Simulation summary

compound	symmetry	case	functional	remark	result
FrMnBr3	P63/mmc	-	r2SCAN meta-GGA	not the ground state; doubtful	hole mass (harmonic mean over directions) 1.286 m_e
Mg5Pt3	I4/mcm	(101) surface, 11.7 Å film	HSE06 hybrid DFT	doubtful: it includes the strain energy of another functional's geometry	surface energy 1.07 J/m2
Pd2Cr2C(10-11) surface	R-3m	4.8 Å thin film	r2SCAN meta-GGA	doubtful	density of states within about 0.2 eV of the Fermi level 0.622 states/eV per atom; spin polarisation near the Fermi level 11.90 %; largest spin moment on one atom 2.700 μB
Pt4MoW	-	slab cut parallel to the (110) plane, approx. thickness 8 Å, Ti instead of the outermost Mo	HSE12s	-	density of states within about 0.2 eV of the Fermi level 0.598 states/eV per atom